First-principles data

| Compound | Space group | Theory | Bulk modulus [GPa] |
|---|---|---|---|
| B4 Ba1 Cr3 O12 | R32 | r2SCAN+U | 167 |
| Au1 Te3 Y4 | Cmmm | r2SCAN+rVV10 | 63 |
| double perovskite Sr2CdWO6 | P2_1/c | r²SCAN | 137 |
| Ca1 Cu1 In6 | P4/mmm | r²SCAN | 50 |
| Ag1 Pd6 Ta1 | P4/mmm | r²SCAN | 182 |
| Cr1 Se3 Sn1 | R-3 | r2SCAN+rVV10 | 39 |
| Ce1 K2 Sc2 Se6 | C2/m | r2SCAN+rVV10 | 35 |
| K1 O7 Si2 U1 | P4/mbm | r2SCAN+U | 112 |
| Ga3 Sc2 Zn1 | Fmmm | r²SCAN | 91 |
| Y8GeSe4S3 | R-3m | r²SCAN | 85 |
| C15 NpIr2 | - | r²SCAN | 211 |
| Al2 Ba1 Zn2 | I4/mmm | r²SCAN | 52 |
| Ge1 Pt9 Sn2 | P4/mmm | r²SCAN | 224 |
| Zn5Se4S | R3m | r²SCAN | 68 |
| Ca3 Ni8 Pd1 | R-3m | r²SCAN | 115 |
| Hf1 O6 Sr2 Y1 | P2_1/c | r²SCAN | 129 |